Relaxed structures from a DFT study of CF2 adsorbed on α-quartz SiO2(0001) with 9.7 F per nm²

They can include metastable forms and reference structures, such as a clean host or a free molecule. Learned potentials proposed many of the starting structures, and made any amorphous part.

A slab (CF16H14O70Si35), relaxed in r2SCAN+rVV10 with the first 56 atoms held:
136
Lattice="12.8783 0 0 -6.4392 11.153 0 0 0 27" pbc="T T F"
O 4.898 0.035 5
H 0.004 0.703 5.009
O 0.299 1.628 5
H 8.283 2.296 5.009
O 8.578 3.221 5
H 3.683 3.89 5.009
O 3.978 4.815 5
H -0.916 5.483 5.009
O -0.621 6.408 5
H 7.363 7.076 5.009
O 7.658 8.001 5
H 2.764 8.669 5.009
O 3.058 9.595 5
H -1.836 10.263 5.009
H 6.634 0.006 5.192
H 2.035 1.599 5.192
H 10.314 3.192 5.192
H 5.714 4.786 5.192
H 1.115 6.379 5.192
H -3.485 7.972 5.192
H 4.794 9.565 5.192
O 7.541 0.274 5.441
O 2.942 1.867 5.441
O -1.658 3.46 5.441
O 6.621 5.053 5.441
O 2.022 6.647 5.441
O -2.578 8.24 5.441
O 5.701 9.833 5.441
Si 4.106 0.968 6.098
Si -0.493 2.562 6.098
Si 7.786 4.155 6.098
Si 3.187 5.748 6.098
Si -1.413 7.341 6.098
Si 6.866 8.935 6.098
Si 2.267 10.528 6.098
O 9.677 0.513 6.697
O 5.077 2.107 6.697
O 0.478 3.7 6.697
O 8.757 5.293 6.697
O 4.157 6.887 6.697
O -0.442 8.48 6.697
O -5.042 10.073 6.697
O -0.869 1.538 7.291
O 7.41 3.131 7.291
O 2.81 4.724 7.291
O -1.789 6.317 7.291
O 6.49 7.911 7.291
O 1.891 9.504 7.291
O -2.709 11.097 7.291
Si 10.744 0.739 7.89
Si 6.144 2.333 7.89
Si 1.545 3.926 7.89
Si -3.054 5.519 7.89
Si 5.224 7.113 7.89
Si 0.625 8.706 7.89
Si -3.974 10.299 7.89
O 6.636 0.921 8.493
O 2.038 2.513 8.486
O 10.318 4.106 8.491
O 5.722 5.702 8.491
O 1.118 7.294 8.49
O -3.477 8.889 8.493
O 4.805 10.48 8.486
O 10.047 1.574 9.088
O 5.446 3.17 9.085
O 0.847 4.763 9.087
O 9.13 6.355 9.087
O 4.523 7.949 9.084
O -0.073 9.541 9.087
O -4.674 11.136 9.084
Si 1.713 1.478 9.684
Si 9.994 3.07 9.688
Si 5.396 4.664 9.687
Si 0.797 6.258 9.688
Si -3.804 7.851 9.689
Si 4.478 9.445 9.683
Si -0.13 11.036 9.689
O 4.844 0.143 10.307
O 0.247 1.743 10.3
O 8.528 3.332 10.305
O 3.93 4.929 10.301
O -0.665 6.525 10.314
O 7.606 8.109 10.299
O 3.01 9.716 10.292
O 7.4 0.075 10.868
O 2.803 1.679 10.859
O -1.795 3.265 10.866
O 6.483 4.852 10.868
O 1.89 6.454 10.862
O -2.715 8.042 10.87
O 5.564 9.635 10.863
Si 4.101 0.962 11.49
Si -0.487 2.559 11.488
Si 7.789 4.145 11.492
Si 3.196 5.748 11.487
Si -1.41 7.338 11.497
Si 6.878 8.937 11.485
Si 2.274 10.527 11.481
O 9.684 0.507 12.096
O 5.082 2.092 12.096
O 0.49 3.69 12.097
O 8.762 5.277 12.104
O 4.173 6.879 12.094
O -0.438 8.468 12.121
O -5.021 10.069 12.073
O -0.87 1.549 12.686
O 7.406 3.131 12.687
O 2.813 4.738 12.684
O -1.795 6.327 12.694
O 6.494 7.93 12.686
O 1.903 9.505 12.674
O -2.732 11.115 12.687
Si 10.809 0.649 13.241
Si 6.203 2.232 13.242
Si 1.613 3.84 13.242
Si -2.994 5.426 13.249
Si 5.295 7.028 13.24
Si 0.716 8.594 13.234
Si -3.938 10.236 13.266
F 6.771 0.817 13.636
F 2.185 2.431 13.643
F 10.457 4.014 13.644
F 5.864 5.616 13.637
F 1.287 7.177 13.607
F 4.934 10.387 13.634
F -3.417 8.808 13.675
F 10.182 1.272 14.53
F 5.582 2.856 14.533
F 0.985 4.467 14.527
F 9.26 6.049 14.539
F 4.664 7.65 14.527
F -4.681 10.885 14.479
F 0.134 9.199 14.558
C -1.971 10.527 15.72
F 5.323 0.224 16.208
F -2.015 9.555 16.581

A slab (CF16H14O70Si35), relaxed in r2SCAN+rVV10 with the first 56 atoms held:
136
Lattice="12.8783 0 0 -6.4392 11.153 0 0 0 27" pbc="T T F"
O 4.898 0.035 5
H 0.004 0.703 5.009
O 0.299 1.628 5
H 8.283 2.296 5.009
O 8.578 3.221 5
H 3.683 3.89 5.009
O 3.978 4.815 5
H -0.916 5.483 5.009
O -0.621 6.408 5
H 7.363 7.076 5.009
O 7.658 8.001 5
H 2.764 8.669 5.009
O 3.058 9.595 5
H -1.836 10.263 5.009
H 6.634 0.006 5.192
H 2.035 1.599 5.192
H 10.314 3.192 5.192
H 5.714 4.786 5.192
H 1.115 6.379 5.192
H -3.485 7.972 5.192
H 4.794 9.565 5.192
O 7.541 0.274 5.441
O 2.942 1.867 5.441
O -1.658 3.46 5.441
O 6.621 5.053 5.441
O 2.022 6.647 5.441
O -2.578 8.24 5.441
O 5.701 9.833 5.441
Si 4.106 0.968 6.098
Si -0.493 2.562 6.098
Si 7.786 4.155 6.098
Si 3.187 5.748 6.098
Si -1.413 7.341 6.098
Si 6.866 8.935 6.098
Si 2.267 10.528 6.098
O 9.677 0.513 6.697
O 5.077 2.107 6.697
O 0.478 3.7 6.697
O 8.757 5.293 6.697
O 4.157 6.887 6.697
O -0.442 8.48 6.697
O -5.042 10.073 6.697
O -0.869 1.538 7.291
O 7.41 3.131 7.291
O 2.81 4.724 7.291
O -1.789 6.317 7.291
O 6.49 7.911 7.291
O 1.891 9.504 7.291
O -2.709 11.097 7.291
Si 10.744 0.739 7.89
Si 6.144 2.333 7.89
Si 1.545 3.926 7.89
Si -3.054 5.519 7.89
Si 5.224 7.113 7.89
Si 0.625 8.706 7.89
Si -3.974 10.299 7.89
O 6.639 0.922 8.493
O 2.042 2.515 8.492
O 10.325 4.107 8.487
O 5.717 5.7 8.485
O 1.119 7.295 8.492
O -3.478 8.887 8.49
O 4.799 10.48 8.49
O 10.045 1.575 9.085
O 5.448 3.17 9.087
O 0.847 4.763 9.086
O 9.126 6.354 9.087
O 4.524 7.948 9.086
O -0.072 9.542 9.086
O -4.674 11.135 9.084
Si 1.715 1.476 9.687
Si 9.994 3.071 9.683
Si 5.395 4.666 9.685
Si 0.795 6.257 9.689
Si -3.805 7.85 9.686
Si 4.471 9.444 9.687
Si -0.128 11.037 9.688
O 4.842 0.142 10.298
O 0.247 1.742 10.298
O 8.527 3.342 10.291
O 3.93 4.928 10.303
O -0.67 6.52 10.308
O 7.607 8.115 10.301
O 3.007 9.712 10.306
O 7.397 0.075 10.872
O 2.8 1.662 10.87
O -1.797 3.262 10.864
O 6.488 4.872 10.857
O 1.886 6.449 10.867
O -2.717 8.041 10.866
O 5.561 9.635 10.865
Si 4.111 0.958 11.49
Si -0.489 2.556 11.486
Si 7.787 4.151 11.48
Si 3.192 5.742 11.49
Si -1.41 7.338 11.491
Si 6.869 8.932 11.486
Si 2.268 10.527 11.492
O 9.68 0.506 12.105
O 5.088 2.084 12.095
O 0.486 3.688 12.096
O 8.769 5.272 12.101
O 4.168 6.871 12.103
O -0.437 8.471 12.101
O -5.036 10.065 12.095
O -0.868 1.542 12.681
O 7.392 3.134 12.66
O 2.809 4.73 12.686
O -1.794 6.331 12.692
O 6.491 7.922 12.685
O 1.887 9.516 12.69
O -2.708 11.095 12.685
Si 10.811 0.644 13.243
Si 1.608 3.832 13.242
Si -2.979 5.405 13.237
Si 5.293 7.022 13.246
Si 0.686 8.617 13.247
Si -3.913 10.204 13.242
Si 6.192 2.266 13.259
F 2.173 2.419 13.64
F 10.493 3.997 13.613
F 5.871 5.614 13.646
F 1.254 7.204 13.642
F -3.356 8.787 13.64
F 4.94 10.38 13.626
F 6.75 0.864 13.703
F 10.204 1.262 14.543
F 5.5 2.926 14.495
F 0.981 4.459 14.529
F 9.279 5.997 14.548
F 4.669 7.647 14.534
F 0.06 9.242 14.534
F -4.537 10.832 14.53
C 8.171 3.505 15.825
F 9.294 3.436 16.476
F 7.385 4.217 16.581

A slab (CF16H14O70Si35), relaxed in r2SCAN+rVV10 with the first 56 atoms held:
136
Lattice="12.8783 0 0 -6.4392 11.153 0 0 0 27" pbc="T T F"
O 4.898 0.035 5
H 0.004 0.703 5.009
O 0.299 1.628 5
H 8.283 2.296 5.009
O 8.578 3.221 5
H 3.683 3.89 5.009
O 3.978 4.815 5
H -0.916 5.483 5.009
O -0.621 6.408 5
H 7.363 7.076 5.009
O 7.658 8.001 5
H 2.764 8.669 5.009
O 3.058 9.595 5
H -1.836 10.263 5.009
H 6.634 0.006 5.192
H 2.035 1.599 5.192
H 10.314 3.192 5.192
H 5.714 4.786 5.192
H 1.115 6.379 5.192
H -3.485 7.972 5.192
H 4.794 9.565 5.192
O 7.541 0.274 5.441
O 2.942 1.867 5.441
O -1.658 3.46 5.441
O 6.621 5.053 5.441
O 2.022 6.647 5.441
O -2.578 8.24 5.441
O 5.701 9.833 5.441
Si 4.106 0.968 6.098
Si -0.493 2.562 6.098
Si 7.786 4.155 6.098
Si 3.187 5.748 6.098
Si -1.413 7.341 6.098
Si 6.866 8.935 6.098
Si 2.267 10.528 6.098
O 9.677 0.513 6.697
O 5.077 2.107 6.697
O 0.478 3.7 6.697
O 8.757 5.293 6.697
O 4.157 6.887 6.697
O -0.442 8.48 6.697
O -5.042 10.073 6.697
O -0.869 1.538 7.291
O 7.41 3.131 7.291
O 2.81 4.724 7.291
O -1.789 6.317 7.291
O 6.49 7.911 7.291
O 1.891 9.504 7.291
O -2.709 11.097 7.291
Si 10.744 0.739 7.89
Si 6.144 2.333 7.89
Si 1.545 3.926 7.89
Si -3.054 5.519 7.89
Si 5.224 7.113 7.89
Si 0.625 8.706 7.89
Si -3.974 10.299 7.89
O 6.63 0.921 8.498
O 2.042 2.513 8.485
O 10.32 4.108 8.49
O 5.721 5.703 8.491
O 1.123 7.293 8.485
O -3.48 8.886 8.488
O 4.801 10.481 8.491
O 10.05 1.576 9.088
O 5.445 3.171 9.084
O 0.852 4.761 9.089
O 9.124 6.353 9.085
O 4.527 7.95 9.087
O -0.075 9.54 9.086
O -4.669 11.133 9.088
Si 1.718 1.478 9.684
Si 10.001 3.072 9.69
Si 5.396 4.666 9.688
Si 0.799 6.258 9.684
Si -3.801 7.848 9.685
Si 4.479 9.445 9.69
Si -0.129 11.033 9.694
O 4.847 0.136 10.324
O 0.253 1.74 10.299
O 8.537 3.335 10.31
O 3.933 4.935 10.307
O -0.667 6.519 10.297
O 7.615 8.114 10.309
O 3.017 9.713 10.312
O 7.402 0.072 10.868
O 2.808 1.673 10.86
O -1.782 3.27 10.862
O 6.488 4.856 10.864
O 1.888 6.46 10.86
O -2.707 8.04 10.858
O 5.574 9.637 10.864
Si 4.111 0.974 11.497
Si -0.482 2.554 11.489
Si 7.795 4.153 11.492
Si 3.195 5.76 11.487
Si -1.403 7.333 11.485
Si 6.873 8.925 11.494
Si 2.271 10.526 11.497
O 9.671 0.513 12.111
O 5.09 2.107 12.095
O 0.505 3.671 12.107
O 8.766 5.289 12.101
O 4.169 6.894 12.094
O -0.429 8.466 12.094
O -5.026 10.051 12.12
O -0.875 1.537 12.673
O 7.412 3.146 12.692
O 2.811 4.76 12.691
O -1.779 6.315 12.678
O 6.494 7.917 12.693
O 1.89 9.51 12.69
O -2.723 11.141 12.716
Si 10.811 0.638 13.244
Si 6.208 2.25 13.247
Si 1.636 3.827 13.243
Si -2.984 5.427 13.243
Si 5.286 7.026 13.249
Si 0.687 8.614 13.246
Si -3.876 10.164 13.245
F 6.771 0.835 13.64
F 2.26 2.428 13.606
F 10.453 4.01 13.637
F 5.844 5.608 13.637
F 1.252 7.202 13.648
F -3.243 8.752 13.559
F 4.923 10.362 13.604
F 10.213 1.252 14.548
F 5.578 2.875 14.532
F 1.009 4.413 14.547
F 9.278 6.06 14.531
F 4.66 7.65 14.536
F 0.053 9.245 14.527
F 0.819 0.464 14.809
C -4.628 10.707 14.919
F -5.16 9.629 15.537
F 2.742 0.073 15.741
